GeSi3O8 in C2, No. 5 was studied in DFT-LDA, where its calculated widest gap near the Fermi level equals 4.835 eV and its calculated gap between filled and empty levels equals 4.835 eV. In the lab, SiO2 (phase not stated) shows a mean surface energy of 0.287 J/m² (surface free energy in vacuo). Within GGA-PBEsol, the (0 0 1) surface plane of rutile-type silica (6.7 Å film) is found to have a surface energy of 3.02 J/m2. Within PBE+D3(BJ), a 2D sheet of VPBr in P3m1, No. 156 (1 layer) is found to have a net magnetic moment of 0.33 μB/atom. A 2D sheet of InGaSeTe in Cm, No. 8 (2 layers) was studied in DFT-LDA (remark: doubtful), where its electron affinity equals 4.63 eV. Within r²SCAN, the (010) surface of Ti3MoN2 in Imm2 (4.1 Å film) is found to have a surface energy of 1.93 J/m2. In experiments on CsCl (Pm-3m), the ionisation energy is 7.71 eV (photoelectric threshold). Within DFT-LDA, the (110) surface of α-CsCl in Pm-3m (8.4 Å film) is found to have an ionization energy of 5.65 eV. A sheet of PbGeCTe in P3m1 (3 layers) was studied in MS2, where its density of states within about 0.2 eV of the Fermi level equals 0.237 states/eV per atom. SiGe in Iba2 was studied in Tersoff (force field), where its energy of mixing from Si and Ge in the Ia-3 structure equals 8.932 meV/atom. The (110) surface of Lu2Si2O7 in C2/m (10.6 Å film) was studied in GGA-PBE, where its surface energy equals 0.96 J/m2. Within HSE, the (010) surface of ZrSiN2O in Cc (11.5 Å film) is found to have a calculated smallest direct gap of 3.798 eV. Within PBE+D3, a neutral B-on-P antisite in wurtzite BP in P63mc (36-atom cell) is found to have a net spin moment of the cell of 0.000 μB and a largest spin moment on one atom of 0.000 μB. Within PW91, the (11-20) surface of BiP in R3m (12.2 Å film) (remark: doubtful: the gap is so narrow that the bands may be crossed or inverted) is found to have a calculated band gap of 0.14 eV. Va_Si⁰ (site 5 of 8) in HfTiTa2Si8 in Pm, No. 6 (24-atom cell) was studied in GGA-PBEsol, where its density of states within about 0.4 eV of the Fermi level equals 0.306 states/eV per atom. The (1 0 0) surface plane of HfNF in Pmn21, No. 31 (6.6 Å film) was studied in GGA-PBE, where its electron affinity equals 2.71 eV. Ru_Fe in filled skutterudite SrFe4Sb12 (25% Ru) was studied in GGA-PBE (remark: doubtful), where its density of states within about 0.4 eV of the Fermi level equals 0.503 states/eV per atom and its spin polarisation near the Fermi level equals -60.57 %. BeZnO2 in I-42d, No. 122 was studied in GGA-PBEsol, where its calculated widest gap near the Fermi level equals 2.689 eV and its calculated gap between filled and empty levels equals 2.689 eV. Within GGA-PBEsol, the (1 0 0) surface plane of β-Sn-type indium antimonide (11.6 Å film) is found to have a surface energy of 0.36 J/m2. In experiments on C (diamond, Fd-3m), the highest zone-centre phonon is 1332 cm⁻¹ (single crystal, Raman). carbon (C) in R-3m, No. 166 was studied in rVV10 (remark: without LO-TO splitting), where its highest zone-center phonon frequency equals 1563 cm-1. MgZnSe2 in R3m, No. 160 was studied in r²SCAN, where its calculated widest gap near the Fermi level equals 2.261 eV and its calculated gap between filled and empty levels equals 2.261 eV. Within MACE-MPA-0 (machine-learned potential), a neutral Cu vacancy (site 1 of 2) in YBCO (YBa2Cu3O7) (26-atom cell, from the pure elements) is found to have a formation energy of 1.15 eV. Within GGA-PBEsol, SnGeSi4O12 in C2 is found to have a mean electron effective mass of 0.62 m_e. Sn_Si⁰ (next to 3 Si and 1 Sn) in SnSi3 in R3m, No. 160 (28-atom cell) was studied in GGA-PBE, where its mean outward shift of the defect site's first shell of neighbours equals 0.172 Å and its largest shift of a host atom equals 0.174 Å. Zn_Ga in GaAlSb2 in P-4m2, No. 115 (1 in 8) was studied in GGA-PBE, where its substitution energy equals 0.38 eV. Bi_Te in Pt2S2SeTe in Pm, No. 6 (1 in 8) was studied in r2SCAN+D3(BJ)-ATM (remark: doubtful: the average over energy may be far from the value at the Fermi level itself, and can even change the other way), where its density of states within about 0.4 eV of the Fermi level equals 0.201 states/eV per atom. A 2D sheet of NbMoS4 in Cm, No. 8 (1 layer) was studied in MACE-MPA-0 (machine-learned potential) (remark: doubtful: it includes the strain energy of another functional's geometry), where its formation energy equals -0.93 eV/atom. A sheet of Ga2SeS was studied in GGA-PBE, where its lattice constant a equals 3.732 Å, its lattice constant b equals 6.457 Å and its height between the outermost atoms equals 4.930 Å. Within GGA-PBEsol, Sb_Mg in KMgScN2 in P-4m2, No. 115 (1 in 8) is found to have a mean distance from the doped site to its 4 nearest neighbours of 2.242 Å and a change in volume per atom of 4.223 %. Within GGA-PBE, the (1 0 0) surface plane of Y2AlSnGe2 in C2/m, No. 12 (20.8 Å film) is found to have a density of states within about 0.2 eV of the Fermi level of 0.444 states/eV per atom. A (11-20)-cut slab of AuAg (about 9 Å thick ({110} on the underlying cubic axes), with Mg for the outermost Ag) was studied in GGA-PBEsol, where its work function equals 3.96 eV. The (010) surface of Si2N2O in Cmc21 (11.0 Å film) was studied in r²SCAN, where its calculated band gap equals 3.66 eV. Within PBE+D3(BJ), a sheet of PtSSe in P21/m (1 layer) is found to have an electron affinity of 4.43 eV. Experimentally, NbC (Fm-3m) has a bulk modulus of 296 GPa. Within r2SCAN+SOC, rock-salt niobium carbide is found to have a bulk modulus of 312 GPa.